First-principles data

compound, symmetry, functional, result
ReVFeSr3O9, "P4mm, no. 99", r²SCAN, "ρ_0λ 48.1 10⁻¹⁶ Ω m²; resistivity × electron MFP, best axis 32.1 10⁻¹⁶ Ω m²; spin polarization of the current (negative for minority spin) 0.00 %"
Ga2Ca2O5, "Pbca, no. 61", AMSET (on r2SCAN's bands), electron mobility in the photodiode 54.3 cm²/Vs; hole drift mobility in the photodiode 1.2 cm²/Vs
CaSi2Se2, "P-3m1, no. 164", r2SCAN+rVV10, net magnetization 0.00 Bohr magnetons per atom
yttrium disulfide, "P4/nmm, no. 129", vdW-DF3-opt2, net magnetization 0.00 Bohr magnetons per atom
Ra4Ba2Hf5TiO18, P-3m1, r²SCAN, static dielectric constant 60.2
In4S3, C2/m, HSE, computed direct gap E_g^dir 1.40 eV
Ag2CaGeTe4, "I-42m, no. 121", HSE, computed band gap 1.46 eV
Na3CrF6, R-3, HSE, computed direct gap E_g^dir 6.05 eV; crystal density 2.90 g/cm³; E_compound − E_competing phases -41 meV/atom